Calculated properties

## monoclinic MgCdZn2Si2O8 [C2, No. 5], -1.5% biaxial strain in the (010) plane, other dimensions held
r²SCAN results
remark: doubtful
hole effective mass mh* harmonically averaged over directions: 2.615 m₀

## Sn4Ge2SeTe5 [P3m1], +3% biaxial strain in the (0001) plane, other dimensions held
PBEsol results
hole effective mass mh* harmonically averaged over directions: 0.123 m₀
strain energy: 16.20 meV per atom
average in-plane stress (tensile positive): 2.839 GPa

## monoclinic GaAl3B2As6 [Cm, No. 8], -1% biaxial strain in the (001) plane
PBE results
hole effective mass mh* harmonically averaged over directions: 0.216 m₀
strain energy: 2.095 meV per atom
average in-plane stress (tensile positive): -1.610 GPa

## open-framework Si (Si24) [Cmcm, No. 63], at 4 GPa
PBE results
hole effective mass mh* harmonically averaged over directions: 0.300 m₀
experiment: Si (Fd-3m) at ambient pressure: hole mass = 0.5 m_e (density-of-states)

## trigonal ordered MoS0.5Te1.5 [P3m1, No. 156], -1% biaxial strain in the (0001) plane
rev-vdW-DF2 results
hole effective mass mh* harmonically averaged over directions: 1.549 m₀
strain energy: 2.759 meV per atom
average in-plane stress (tensile positive): -1.823 GPa

## rhombohedral ordered In0.6Al0.4N [R3m, No. 160]
PBE results
hole effective mass mh* harmonically averaged over directions: 0.228 m₀

## monoclinic ordered Sc0.5Al0.5N [Cm, No. 8], -3% uniaxial strain along [001]
r²SCAN results
hole effective mass mh* harmonically averaged over directions: 0.784 m₀
strain energy: 1.918 meV per atom
σ (uniaxial, tension positive): -1.395 GPa

## tetragonal HfZr2GeO8 [P-4m2, No. 115]
r²SCAN results
hole effective mass mh* harmonically averaged over directions: 1.376 m₀

## tetragonal Y2O3 [P-42_1c, No. 114], +0.8% biaxial strain in the (110) plane
TPSS results
remark: doubtful
hole effective mass mh* harmonically averaged over directions: 2.982 m₀

## Sc3In3AlN7 [Cm], +3% biaxial strain in the (001) plane
PBEsol results
remark: doubtful
hole effective mass mh* harmonically averaged over directions: 0.782 m₀

## trigonal WSSe [P3m1, No. 156], +0.8% biaxial strain in the (0001) plane
GFN1-xTB (tight binding) results
hole effective mass mh* harmonically averaged over directions: 0.740 m₀
strain energy: 1.566 meV per atom
average in-plane stress (tensile positive): 1.727 GPa

## monoclinic ordered CdSe0.25Te0.75 [Cm, No. 8], -2.4% biaxial strain in the (100) plane
mBJ results
hole effective mass mh* harmonically averaged over directions: 0.366 m₀

## trigonal ordered In0.25Ga0.75S [P3m1, No. 156]
r²SCAN+D3(BJ) results
hole effective mass mh* harmonically averaged over directions: 0.409 m₀

## zinc-blende CdSe [F-43m, No. 216]
PBEsol results
hole effective mass mh* harmonically averaged over directions: 0.124 m₀
experiment: CdSe (P63mc): hole mass = 0.6 m_e (density-of-states)

## Ge2HfTiO6 [Fm-3m], on the lattice of Sn2HfTiO6
PBE results
remark: doubtful
hole effective mass mh* harmonically averaged over directions: 1.573 m₀

## perovskite SrTaNO2 [I4/mcm], +2.4% biaxial strain in the (001) plane
PBEsol results
hole effective mass mh* harmonically averaged over directions: 0.359 m₀
strain energy: 15.59 meV per atom
average in-plane stress (tensile positive): 8.073 GPa

## LaLuAl2O6 [Imm2], -0.5% biaxial strain in the (100) plane
PBEsol results
remark: doubtful
hole effective mass mh* harmonically averaged over directions: 1.006 m₀

## ScZnAlC2 [P-4m2]
PBEsol results
hole effective mass mh* harmonically averaged over directions: 2.165 m₀

## trigonal ordered In0.75Ga0.25Se [P3m1, No. 156]
r²SCAN+D4 results
hole effective mass mh* harmonically averaged over directions: 0.208 m₀

## Hf3ZrS3Se5 [P3m1], +3.6% biaxial strain in the (0001) plane
PBE+D3(BJ) results
hole effective mass mh* harmonically averaged over directions: 0.659 m₀
strain energy: 26.04 meV per atom
average in-plane stress (tensile positive): 4.742 GPa

## monoclinic ordered Ge0.25Si0.75O2 [P2/m, No. 10], +1% biaxial strain in the (001) plane
LDA results
hole effective mass mh* harmonically averaged over directions: 1.271 m₀

## monoclinic ZrSi5N8 [Pm, No. 6]
PBE results
hole effective mass mh* harmonically averaged over directions: 1.230 m₀

## rhombohedral InGaAl2O6 [R3, No. 146], -3% biaxial strain in the (10-10) plane, other dimensions held
PBE results
remark: doubtful
hole effective mass mh* harmonically averaged over directions: 1.721 m₀

## cubic C [Ia-3, No. 206]
rSCAN results
hole effective mass mh* harmonically averaged over directions: 0.454 m₀
experiment: C (diamond, Fd-3m): hole mass = 1.1 m_e (single crystal, 1e+16 carriers per cm³, 300 K, type IIb, p-type, optical)